Simulation summary

The F<sub>O</sub>–Ti<sub>Hf</sub> pair in polar orthorhombic HfO<sub>2</sub> (space group Pca2<sub>1</sub>) (charge -1, spin 1, on the O site with 3 Hf at a mean 2.10 Å, about C1 symmetry, nucleus: Hf with 7 O at 2.06 to 2.23 Å, 3.32 Å from the atom with the most spin) was studied in HSE06 (remark: the electron may be partly the host's own), where its N↑ − N↓ in the atom's Voronoi cell equals 0.010 electrons and its atomic d spin population ρ<sub>d</sub> (PAW sphere) equals 0.009 electrons.
Within HISS + one-dimensional multiphonon theory with HSE06 coupling, Cu on Zn's site next to a vacancy of Zn in wurtzite ZnO (space group P63mc) (net spin 2 μB at charge -1 and 1 μB at charge -2, in a metastable form at charge -1) (remark: from an extrapolated curve; such values missed their lab check badly, and real capture can be far faster) is found to have a direct NMP hole capture cross section, 300 K, charge state -2 of 4e-15 cm².
Within r2SCAN+rVV10, the band of the Si-O stretch of O bonded to B and Si (mixed with the bend of OH bonded to Si; bend of OH bonded to B; the higher in wavenumber of 2 such; one mode per cell) at the reacting site after the step B-O-H* + Hf(NMe2)4 → B-O-Hf(NMe2)3* + HNMe2 (earlier: BCl3 binds at O-H and loses Cl as HCl, then H2O replaces the grafted group's Cl with OH, releasing HCl (twice)) on hydroxylated α-cristobalite SiO<sub>2</sub>(101) (single silanols, 4.9 OH/nm²) (in-plane cell area of 1.6 nm²) (remark: not checked against measurements; the product may have lower forms) is found to have an infrared intensity per cell for polarization perpendicular to the surface of 26 km/mol.
Within r2SCAN on HSE06 geometries, Ge on Si's site next to Se on Si's site in diamond cubic Si (space group Fd-3m) (charge +1, spin 1/2, about C3v symmetry, nucleus: Se with 3 Si at 2.49 to 2.51 Å and 1 Ge at 2.66 Å, part of the defect, 2.66 Å from the atom with the most spin) (remark: probably depends on the cell's size) is found to have a N↑ − N↓ in the atom's Voronoi cell of 0.020 electrons.
Within r2SCAN ΔSCF on r2SCAN+rVV10 geometries, a C atom (in C5H7O2; bonded to H and 2 C) of reacted acetylacetone (enol) (split into C5H7O2 (on Zr) and H (on O)) on clean m-ZrO<sub>2</sub>(001) (θ = 0.93 nm⁻²) (remark: not checked against measurements; the surface is metastable, as it has a lower form; other products may be lower) is found to have a BE(C 1s) − BE(C 1s of C bonded to H and 2 C in Hacac gas) of 0.17 eV, an initial-state part of the C 1s shift (relative to C bonded to H and 2 C in gaseous Hacac) of 1.40 eV and a final-state (screening) part of the C 1s shift (relative to C bonded to H and 2 C in gaseous Hacac) of -1.23 eV.
Within RPBE, Ru substituting for Mo at the (211) twin boundary in C11b MoSi<sub>2</sub> (1 solute atom per 0.85 nm²) (remark: not checked against measurements) is found to have a minimum segregation energy over all sites, relative to a substitutional site in bulk MoSi<sub>2</sub> (negative if bound) of -0.53 eV.
An ordered monolayer of the carboxylic acid C13H23F3O2 (R-COOH → RCOO* + ½ H2, R = 12,12,12-trifluorododecyl) on bare Ta(110) surface (molecular coverage 3.26 nm⁻², 1 per periodic cell) was studied in rev-vdW-DF2 (remark: this kind of calculation missed its lab check; such tilts were far too large; a carboxylate has bent over, and binds through its carbon too), where its chain tilt angle from the surface normal equals 54 degrees.
In on Al's site at the Al core of the 30° Shockley partial in AlAs (space group F-43m) (Burgers vector 1/6⟨112⟩, line along ⟨110⟩, glide plane (111), core structure: glide set, with its core atoms paired along the line, one defect per 16.1 Å of line) was studied in HSE06 on r2SCAN geometries (remark: not checked against measurements), where its stable q (core site, E<sub>F</sub> − E<sub>V</sub> = E<sub>g</sub>/2) equals 0.00 e and its thermodynamically stable defect charge state in bulk, midgap Fermi level equals 0.00 e.
Within LAK on r2SCAN geometries, an O atom (bonded to 3 Ga; 2.86 Å from the defect) at interstitial H (charge -1; as a hydroxyl; nearest metals Ga at 2.4 Å, Ga at 2.6 Å, Ga at 2.7 Å, Ga at 2.7 Å and Ga at 2.8 Å) in a-InGaO (In:Ga = 1:5) (remark: such values missed their lab check; a learned potential made the glass; metals trap two of the electrons, and in HSE06 such forms are almost never as stable as charge +1) is found to have a C_Q(¹⁷O) of 5.96 MHz.
Within LC-ωPBE-D3(BJ)/SMD//B3LYP-D4, hydrolysis of the B-O bond in B(OH)<sub>2</sub>-OSi(OH)<sub>3</sub> (a borosilicate glass cluster model) by water in aqueous solution (alt. to lowest path found, associative mechanism, pure H₂O, 2 additional explicit H₂O) (remark: this method missed its lab check) is found to have an overall free-energy barrier ΔG‡ (25 °C, largest climb from the reactants or any earlier minimum) of 71.4 kJ/mol.
Within rev-vdW-DF2 with HSE06 band edges, a Ca<sub>Al</sub> center in Al<sub>2</sub>MgO<sub>4</sub> spinel (space group Fd-3m) (Δμ<sub>i</sub> = 0 for all elements, relative to the elemental phases) (remark: not converged with the cell's size; not checked against measurements) is found to have a formation energy for E<sub>F</sub> in the middle of the band gap of 2.49 eV and a q minimizing the formation energy E<sub>f</sub>(q) at E<sub>F</sub> = E<sub>g</sub>/2 above the VBM of -1 e.
Within LAK on r2SCAN geometries, an O atom (bonded to 3 Ga; 3.69 Å from the defect) (the higher in coupling of 2 such) at interstitial H (charge -1; as H on metal; nearest metals Ga at 1.5 Å, Ga at 2.6 Å, Ga at 3.4 Å, Ga at 3.4 Å and Ga at 3.5 Å) in non-crystalline Ga<sub>2</sub>O<sub>3</sub> (remark: such values missed their lab check; a learned potential made the glass; usually not the lowest form at this charge) is found to have a C_Q(¹⁷O) of 6.02 MHz.
Within r²SCAN, N diffusion along the coincidence interface of Ru(0001) with β-Si3N4(0001) (matched at 25:3 surface cells, rotated by 30°, Si3N4 strained by 2.6% and 2.6%) (remark: this method missed its lab check; an idealized interface) is found to have a Q along [2-1-10] (formation + migration) of 2.57 eV, a Q along [01-10] (formation + migration) of 2.57 eV, a change in diffusion activation energy from bulk to boundary (direction of lowest activation energy) of 1.57 eV and an activation energy of the triple product sδD_gb minus that of bulk diffusion (easiest direction) of -0.87 eV.
An O atom (bonded to 2 In and 2 Zn; 3.02 Å from the defect) at an O vacancy (charge +2; the missing O was bonded to 3 In; nearest metals In at 2.0 Å, In at 2.3 Å, Zn at 3.3 Å, In at 3.3 Å and In at 3.6 Å) in a-InZnO (In:Zn = 2:1) was studied in r²SCAN (remark: such values missed their lab check; a learned potential made the glass; the structure isn't a minimum in HSE06; includes a lasting rearrangement of the glass), where its C_Q(¹⁷O) equals -2.29 MHz and its quadrupole asymmetry parameter η equals 0.76.
Within PBEsol + harmonic transition-state theory on rescaled r2SCAN geometries and vibrations, Cl migration by the interstitial mechanism in NbAl3 (space group I4/mmm) (in the fastest direction, within the (001) plane) (remark: not checked against measurements; most of the impurity would be trapped at vacancies, so a measured diffusivity would be lower) is found to have a log10 of the diffusion coefficient in m²/s at 100 °C of -16.3, a log10 of the diffusion coefficient in m²/s at 400 °C of -12.1, a log10 of the diffusion coefficient in m²/s at 800 °C of -10.2, an activation energy for diffusion from the Arrhenius slope at 400 °C of 0.70 eV and a common logarithm of the diffusion frequency factor D₀ in m²/s at 400 °C of -6.9.
Ge on Zn's site in zinc-blende ZnSe (space group F-43m) (net spin 1 μB at charge +1 and 0 μB at charge 0) was studied in DD-r2SCAN, where its ΔQ (+1/0) equals 2.97 amu^½ Å and its largest shift in atomic position between the relaxed +1 and 0 charge states equals 0.14 Å.
Interstitial H (charge -1; 0.3 Å into the Si from the interface; nearest its centre are H at 0.0 Å, Si at 1.6 Å and O at 2.3 Å) in a stack of SiO<sub>2</sub> on (110) silicon was studied in PBEsol on HSE06 geometries (remark: atoms' shifts narrowly missed their lab check; one small model of the interface), where its initial-state contribution to the defect-induced O 1s binding-energy shift ΔE<sub>B</sub> of an individual atom 3.8 Å from the defect center (algebraically lower of 2 distinct shifts at that distance) equals -0.35 eV and its defect-induced chemical shift of the oxygen 1s binding energy (initial state, one atom, higher-valued of 2 environments at 3.8 Å from the defect centre) equals -0.24 eV.
ring cleavage of surface-bound cyclo[CH(O)CHCHCHCHCH] to give the open-chain species CHCHCHCHCHCHO* on Rh(100) was studied in rev-vdW-DF2, where its C···C distance in the TS, breaking bond equals 1.97 Å, its ν<sub>imag</sub> of the transition state (magnitude, slab frozen) equals 373 cm^-1, its Bader charge on the adsorbate in the transition state (net) equals -0.62 e and its ΔE<sub>ZPE</sub>‡ for the forward reaction equals -0.07 eV.
An O atom (bonded to 4 In; 3.42 Å from the defect) at an O vacancy with one H 2.6 Å away (charge -1; as H on metal; the missing O was bonded to 3 In; the metals nearest to the vacant site are In at 1.9 Å, In at 2.2 Å, In at 2.3 Å, In at 2.9 Å and Zn at 3.2 Å) in a-InGaZnO (In:Ga:Zn = 10:1:1) was studied in LAK on r2SCAN geometries (remark: such values missed their lab check; a learned potential made the glass; it may ionize in a larger cell; metals trap two of the electrons, and in HSE06 such forms are almost never as stable as charge +1), where its C_Q(¹⁷O) equals 2.51 MHz.
Within transition-state theory on r2SCAN+rVV10, the reaction H2(g) → H* + H* (dissociative adsorption) at the two atoms of one dimer (bare As and bare As) on clean InAs(001) beta2(2x4) (top-dimer site, 2.96 nm² simulation cell) (remark: this method missed its lab check on barriers) is found to have a log10(rate/s⁻¹) per free site from the gas at 1 Torr, 400 °C of -11.5, a log10(rate/s⁻¹) per free site from the gas at 1 Torr, 550 °C of -8.5 and a log10(rate/s⁻¹) per free site from the gas at 1 Torr, 700 °C of -6.4.
Vacancy-assisted Ni migration in AlSc (space group Pm-3m) (Sc-substitutional, in a pair with V_Sc, rich limits at Δμ<sub>i</sub> = 0 or zero vacancy formation energy, whichever is reached first, without other compounds) was studied in PBEsol on r2SCAN geometries (remark: the same calculation in r2SCAN missed its lab check; the whole cell distorts, so it may depend on the cell's size; may not be converged with the cell's size; an upper bound; diffusion in real samples may be far faster), where its activation energy for diffusion including vacancy formation in the scandium-rich limit equals 3.00 eV and its activation energy for diffusion including vacancy formation in the aluminum-rich limit equals 2.06 eV.
Within RPBE-D3//r2SCAN+rVV10, BCl<sub>3</sub> adsorbed on the hydroxylated (1-102) surface of α-Al<sub>2</sub>O<sub>3</sub> carrying 4.1 terminal and 4.1 bridging OH per nm² (non-dissociative adsorption, θ = 0.82 nm⁻²) (remark: not checked against measurements) is found to have an electronic adsorption energy ΔE<sub>ads</sub>, exothermic negative of -1.52 eV.
Within one-shot HSE06 on r2SCAN+rVV10 orbitals and geometries, a free-standing TiO<sub>2</sub>(110) thin film (rutile, P42/mnm, 6 cation layers) (2×1 cell, bare, 1 La_Ti + 1 H_i per 38 Å² cell, dopants in the middle layers) (remark: not checked against measurements) is found to have a solution energy (taking up hexagonal La2O3 and H2O and giving off rutile TiO2) of 1.468 eV per La.
Within PBEsol on HSE06 geometries, the C<sub>Si</sub>–Ti<sub>Si</sub> pair in beta-Si<sub>3</sub>N<sub>4</sub> (charge -3, spin 1/2, about C1 symmetry, nucleus: C with 3 N at 1.43 to 1.51 Å and 1 Si at 1.88 Å, part of the defect, 3.12 Å from the atom with the most spin) is found to have an isotropic ¹³C hyperfine coupling constant of 4.38 MHz, an anisotropic ¹³C HFC A<sub>aniso</sub> (A∥ = A<sub>iso</sub> + 2A_aniso) of 0.66 MHz and a N↑ − N↓ in the atom's Voronoi cell of -0.001 electrons.
the elementary step *SiH<sub>3</sub>N(CH<sub>3</sub>)<sub>2</sub> → *SiH<sub>2</sub>N(CH<sub>3</sub>)<sub>2</sub> + *H on the Ni/Si-terminated (010) facet of NiSi in the cell setting with b < a < c was studied in rev-vdW-DF2 (remark: this method missed its lab check), where its activation barrier relative to the adsorbed reactant equals 0.03 eV and its transition-state energy relative to the gas-phase reactant equals -1.68 eV.
Ir(111) + 11.8 O/nm² (adsorbed on the bare surface) (surface area of 0.76 nm² per cell) was studied in RPBE//r2SCAN+rVV10 (remark: a rebuilt layer, which a real surface needn't reach; r2SCAN+rVV10 missed its lab check on level shifts), where its Φ equals 6.08 eV and its change in work function from the unmodified surface equals 0.72 eV.
Within r2SCAN+rVV10 with HSE06 band edges, Be on Ga's site in GaAlSb2 (space group P-4m2) (an ordered alloy, with the pure elements as reservoirs) (remark: not checked against measurements) is found to have a formation energy for E<sub>F</sub> in the middle of the band gap of 0.55 eV and a q minimizing the formation energy E<sub>f</sub>(q) at E<sub>F</sub> = E<sub>g</sub>/2 above the VBM of -1 e.
AlAs (F-43m) with 6.25% of the As atoms replaced by S (1.4×10²¹ cm⁻³) (neutral dopants arranged periodically, fixed undoped r2SCAN cell, without spin-orbit interaction) was studied in LAK on r2SCAN geometries (remark: the same calculation in HSE06 missed its lab check), where its theoretical shift in bandgap energy from the undoped to the doped crystal (host-like band edges) equals 0.046 eV.
Within HSE06, an O vacancy near the interface of GeO2 on Ge(001) (0.6 Å into the amorphous GeO2 from interface 1, total charge 0, reaction: among the atoms of Ge-Ge + NH3, a step that breaks N-H and forms Ge-H) (remark: one path at one site in one model; an end point may not be fully relaxed; not checked against measurements) is found to have an E<sub>FS</sub> relative to neutral site + NH<sub>3</sub>(g) of -0.29 eV.
Within transition-state theory on HSE06-D3(BJ)//r2SCAN+rVV10, the reaction CH3* + H* → CH4(g) (recombinative desorption) at two bonded surface atoms (Ga-CH3 and N-H) on otherwise clean GaN(10-10) under −1.5% in-plane strain (A = 1.28 nm² per surface cell) (remark: r2SCAN+rVV10 missed its lab check on barriers) is found to have a log10 k (k in s⁻¹) at 700 °C of 1.0, a log10 k (k in s⁻¹) at 900 °C of 3.1 and a log10 k (k in s⁻¹) at 1100 °C of 4.6.
Within r2SCAN+rVV10, the reaction Nb-O + H2 → Nb-H + H-O of one molecule with one Nb-O bond in amorphous Nb2O5 (at one 1.86 Å bond picked as typical, with the attacked Nb bonded to 6 O, and the leaving O to 2 Nb at an angle of 145° to the bond, at the transition state) (remark: a learned potential made the glass; other bonds change too; reducing the cations instead may be far more favourable; the attacked bond doesn't fully break) is found to have a QTAIM charge of the attacked Nb center of 2.77 e, a Bader effective charge of the departing O atom of -1.15 e, a Bader charge of the molecule's attacking hydrogen of -0.34 e and an AIM charge on the hydrogen atom being transferred of 0.41 e.
Vacancy-assisted Sb migration in AlTiN<sub>2</sub> (space group I4<sub>1</sub>/amd) (ordered-alloy cell, substitutional defect at N as a complex with a N monovacancy) was studied in r²SCAN, where its q<sub>Bader</sub>(Sb) at the transition state equals -1.53 e, its magnetic moment of Sb at the transition state equals 0 Bohr magnetons, its relaxation volume at the saddle point equals 28.8 Å3, its nearest antimony-aluminum distance at the transition state equals 2.34 Å, its nearest antimony-titanium distance at the transition state equals 2.44 Å and its nearest antimony-nitrogen distance at the transition state equals 2.84 Å.